First-principles data

* Ca1 Ni2 O5 (space group No. 59): r2SCAN+U energy offset ΔE to the next same-spin valence band 0.00 eV
* TaPd6Te (space group P4/mmm): DFT (r2SCAN) average interband ε₂ between 800 and 2500 nm 25
* strontium copper zinc germanide Sr2CuZn3Ge4 (space group No. 115): DFT (r2SCAN) mean net atomic charge of Sr from Bader analysis 1.38 e, mean net atomic charge of Cu from Bader analysis -0.13 e, mean net atomic charge of Zn from Bader analysis 0.03 e, mean net atomic charge of Ge from Bader analysis -0.68 e
* K1 Na2 P1 S4 (space group No. 121): r2SCAN+rVV10 effective mass of conduction electrons within the a–b plane 0.77 m_0, electron effective mass along c 0.59 m_0
* C14H14O2S2 (space group C2/c): r2SCAN+rVV10 electron effective mass 21.00 m_0
* Ba3Pd2Sn7 intermetallic (space group No. 65): DFT (r2SCAN) wavelength of the dip in R(λ) 440 nm, reflectance at the dip minimum 49 %
* Cs2NaZrOF5 (space group I4mm): DFT (r2SCAN) electron DOS mass mde 8.0 m_0, 300 K effective density of conduction-band states NC 5.7e+20 cm^-3, spacing of the two lowest CBs 0.76 eV, hole mass 3.4 m_0, mh* (DOS) 23 m_0, VB effective density of states at room temperature 2.8e+21 cm^-3
* CePd2Al8 intermetallic (space group No. 12): DFT (r2SCAN) Drude plasma frequency 3.40 eV, r.m.s. Fermi speed 6.28 ×10⁵ m/s, λ × ρ0 28.5 ×10⁻¹⁶ Ω m², plasma frequency along the direction where it is lowest 2.99 eV, plasma frequency along the direction where it is highest 3.77 eV, electrical resistivity times electron mean free path (ρ·λ) for transport along the best axis 24.0 ×10⁻¹⁶ Ω m²
* B2 Rb2 S5 (space group No. 62): r2SCAN+rVV10 nearest-neighbour bond length d(B–S) 1.76 Å, nearest-neighbour bond length d(Rb–S) 3.28 Å
* Sc8IrAu2 (space group C2/m): DFT (r2SCAN) net spin magnetic moment including spin–orbit interaction 0.96 μB per formula unit
* manganese palladium phosphide Mn3PdP2 (space group No. 26): DFT (r2SCAN) (remark: metallic, and in good metals electrons carry most of the heat) B/G 1.92, P-wave velocity VP 4.99 km/s, shear wave velocity 2.77 km/s, average sound velocity 3.08 km/s, Debye temperature TD 379 K, minimum lattice thermal conductivity 1.0 W/m-K
* Cr2MnCo intermetallic (space group No. 99): DFT (r2SCAN) volume per atom 12.4 Å³/atom
* Sc2Cu3Ag (space group P4mm): DFT (r2SCAN) ε2 at 3 eV excluding the intraband (Drude) term 9.9, ε2 at 5 eV excluding the intraband (Drude) term 9.0
* O7 S2 Sr2 (space group No. 8): DFT (r2SCAN) mean net atomic charge of Sr from Bader analysis 1.71 e, mean net atomic charge of S from Bader analysis 3.34 e, mean net atomic charge of O from Bader analysis -1.44 e
* La4 P1 Se1 Te2 (space group No. 10): r2SCAN+rVV10 stiffness matrix element C46 24.2 GPa
* ordered InSe0.5S0.5 (space group No. 156): r2SCAN+rVV10 Se-site Vzz -6.35 ×10²¹ V/m², asymmetry parameter η of the Se EFG tensor 0.00, S-site Vzz 11.1 ×10²¹ V/m², asymmetry parameter η of the S EFG tensor 0.00, S quadrupolar coupling magnitude 18.7 MHz, highest pure quadrupole resonance frequency of sulfur 9.34 MHz